compound & case & theory & remark & smallest bonded Zn–F distance [Å] & longest Zn–F bond length [Å] & bond length d(Zn-O) [Å] & Zn–O bond length to the adsorbate [Å] \\
\hline
fluorinated wurtzite ZnO(10-10) with 11.9 F per nm² & surface Zn atom (bonded to 3 F and O, and to O of the adsorbate; 1.3 Å below the adsorbate-free surface's top heavy atom) beside reacted hexafluoroacetylacetone (enol) (split into C5HF6O2 (on Zn) and H (on O)), coverage 0.75 per nm² & r2SCAN+rVV10 & the surface is metastable, as it has a lower form; other products may be lower & 1.94 & 2.19 & 2.04 & 2.10 \\